Simulation summary

Calculations on the aqueous conversion of [Ti(C6H6O7)(OH)(H2O)2]⁺ (distorted octahedral, singlet, ligand bound by 1 alcohol O and 2 carboxyl O, protonated at carboxyl O ×2) to [Ti(C6H7O7)(OH)2(H2O)2]⁺ (octahedral, singlet, ligand bound by 1 alcohol OH and 1 carboxyl O, protonated at carboxyl O ×2 and coordinated alcohol O) (balanced by liquid water; ligand, in any protonation state: citrate) with PBE0-D3(BJ)/SMD//B3LYP-D4 with no outer waters (remark: not checked against measurements) yield a ΔG°(25 °C) of 13.4 kJ mol⁻¹.
With r²SCAN, we obtain for antipolar orthorhombic (Pbca) Hf0.5Zr0.5O2 with Al on 6.25% of the cation sites and Ta on 6.25% of the cation sites (clamped to the polar phase's (001) plane at 0% biaxial strain, in its own lowest orientation, one quasi-random Hf14Zr14Al2Ta2O64 cell) (remark: not checked against measurements) a shortest cell edge in the pseudocubic setting of 4.983 Å, an intermediate pseudocubic lattice parameter of 5.010 Å and a longest edge of the pseudocubic cell of 5.274 Å.